Task: estimate the Boltzmann equation in r2SCAN+rVV10 result for ZnGaAsS (#160) (temperature: 700).
Answer: mean lattice thermal conductivity at 700 K by the Boltzmann equation in r2SCAN 8.16 W/(m K), lattice thermal conductivity in its worst direction at 700 K by the Boltzmann equation in r2SCAN 7.90 W/(m K), ratio of the best direction's lattice thermal conductivity to the worst's at 700 K by the Boltzmann equation in r2SCAN 1.05, mean width of the phonons, as a share of their frequency, at 700 K by the Boltzmann equation in r2SCAN 3.90 % and share of the lattice thermal conductivity that is tunnelling between modes at 700 K by the Boltzmann equation in r2SCAN 2.00 %